{"formula": "Ba4AgZn", "sg": "P4/mmm", "xc": "r²SCAN+SOC", "volume [Å³ per atom]": 44.0}
{"formula": "ordered Zr2In0.5Al0.5", "sg": "P-6m2", "xc": "DFT-PBEsol", "bulk modulus [GPa]": 109}
{"formula": "MgSc3Ru2", "sg": "P4/mmm", "xc": "HISS+SOC", "computed band gap [eV]": 0.00}
{"formula": "NBrCl", "sg": "P-1", "case": "+0.8% biaxial strain in the (100) plane", "xc": "r²SCAN+D3(BJ)", "volume [Å³ per atom]": 27.5}